Simulation summary

At the HSE06 level, a near-interfacial In vacancy in the Al2O3/In0.5Ga0.5As(001) heterostructure (As-terminated substrate) (5.4 Å into In0.5Ga0.5As from interface 2, lower As-terminated (001) In0.5Ga0.5As against Al2O3, site bonded to 4 As) (remark: one site in one model; a metastable level; the defect moves or rebonds away from this site; this method missed its lab check; includes rebonding) shows a vertical transition level relative to the valence band maximum of In0.5Ga0.5As, q = +2 → +3 of -0.42 eV, an ionic relaxation energy in charge state +3 after a vertical transition from charge state +2 of 0.46 eV and a mass-weighted distortion ΔQ (+3/+2) of 32.4 amu^½ Å.